Simulation summary

* Si(100)-(2×1) surface with two H per dimer (one on each atom) versus an amorphous SiO2 surface with 4.1 OH sites per nm², initial uptake of methylsilane with no inhibitor, gas-phase precursor at a pressure of 10 Pa: transition-state theory on optB88-vdW//r2SCAN+rVV10 (no better than guessing on published processes) (remark: r2SCAN+rVV10 missed its lab check on sticking probabilities; first steps on ideal surfaces, not a film's selectivity; one patch of a glass that a learned potential made; the limits are for a further step that takes 1 s or no time; the slab has a lower form; this approach missed its lab check on selectivity) lower limit on log10 of the uptake rate on H-terminated Si normalized to that on SiO2 at 600 °C -5.1, upper limit of log10 selectivity (ratio of uptake rates) for H-terminated Si over SiO2 at 600 °C -4.0